First-principles data

crystal  symmetry  case  method  result
WMnGaC  P-6m2  -  rev-vdW-DF2  electronic DOS in a window of about ±0.2 eV centered on the Fermi energy 0.608 states/eV per atom; spin polarisation near the Fermi level -16.17 %; largest local spin magnetic moment μ_spin 1.447 Bohr magnetons
InAlSb2  Cm  -  DFT-LDA  electronic DOS in a window of about ±0.2 eV centered on the Fermi energy 0.419 states/eV per atom; avg. Fermi velocity vF 9.070 10⁵ m/s
AgNi3Pt2  Cm  at the lattice parameters of Ru3Pt2Ag  DFT (PBEsol)  electronic DOS in a window of about ±0.2 eV centered on the Fermi energy 1.597 states/eV per atom; spin polarisation near the Fermi level -70.86 %; largest local spin magnetic moment μ_spin 0.771 Bohr magnetons
Mg5Se4Te  Immm  +1% equibiaxial strain in (100)  HSE06 hybrid DFT  computed smallest direct gap 1.555 eV; hole eff. mass (directional harmonic avg.) 0.417 m_e; strain-induced change in total energy 1.712 meV atom⁻¹; ⟨σ∥⟩ (tension positive) 1.309 GPa